crystal; space group; system; method; remark; result
Hf2NbNi4Ge4; #71; -; DFT (PBEsol); without LO-TO splitting; highest phonon wavenumber at q = 0 (without LO–TO splitting) 306 1/cm
Na4GaCl5; C2/m; -1% biaxial strain in the (001) plane; r2SCAN meta-GGA; -; CBM effective mass 1.43 mₑ
BiFe2AlO6; #123; -; PBEsol+DMFT; -; "largest screened d-shell local moment in the paramagnetic phase 3.965 Bohr magnetons; largest instantaneous d-shell magnetic moment 4.103 Bohr magnetons"
Mn3WO6; R-3; -1% uniaxial strain along [11-20]; DFT (PBEsol); "not the ground state; doubtful: the gap is so narrow that the bands may be inverted"; hole eff. mass (directional harmonic avg.) 1.860 mₑ
Zr3Bi2Sn; #63; -; DFT (PBEsol); -; mean atomic volume 24.1 Å³/atom
Ti4NbMo5; #123; -; DFT (PBEsol); -; mean atomic volume 15.5 Å³/atom
Li4OBr2; #139; (110) plane strained biaxially by +2%, remaining dimensions unchanged; HSE06 hybrid DFT; -; CBM effective mass 0.42 mₑ
MnPt; #123; -; DFT-LDA; -; magnetization M 0.00 μB per atom
ZrNb2N; #129; -; PBEsol+SOC; -; average DOS within approximately ±0.2 eV of the Fermi level 0.732 states/eV per atom
Ca2Ni2O5; #123; -; SG4; -; average DOS within approximately ±0.2 eV of the Fermi level 0.664 states/eV per atom
TlSbF6; #166; relaxed from R-3m; HSE06 hybrid DFT; -; "theoretical direct gap Eg,dir 6.153 eV; G_VRH 5.36 GPa; Hill-averaged Young's modulus 14.36 GPa; elastic constant C11 26.41 GPa; elastic constant C12 14.81 GPa; elastic constant C13 8.41 GPa"
RhPtAgAl; F-43m; -; LAK; -; "average DOS within approximately ±0.2 eV of the Fermi level 0.580 states/eV per atom; mean Fermi speed 4.584 10⁵ m/s"
BaPbTa2O6; #123; -; vdW-DF3-opt1; -; average DOS within approximately ±0.2 eV of the Fermi level 0.346 states/eV per atom
C30H12O4; #2; -; HSE06+D3(BJ); doubtful: it includes the strain energy of another functional's geometry; formation energy from the elements -0.13 eV per atom
Pd3In2; #164; -; PET-OMat-S (machine-learned potential); -; wavenumber of the lowest-lying optical phonon at the Brillouin zone centre (negative if imaginary) 70.10 1/cm
Rh2Pt2Ni3Al7; #123; -; HISS; -; average DOS within approximately ±0.4 eV of the Fermi level 0.245 states/eV per atom